DFT (LDA) run on GeSb₂Se₂Te₂, P replacing Te (site 1 of 2) in a sheet, 1 in 8 (remark: doubtful) finished: work function = 5.89 eV
DFT-PBE run on NbC (F-43m), (110) surface, 8.5 Å film finished: work function = 3.93 eV [experiment: NbC (Fm-3m): work function = 3.8 eV]
DFT-PBE run on Cu₂TlSe₂ (I4/mmm), (100)-oriented surface, 3.8 Å film finished: work function = 4.88 eV
PW91 run on PtCu (P6̄m2), (112̄0)-oriented surface, 6.8 Å film finished: work function = 4.60 eV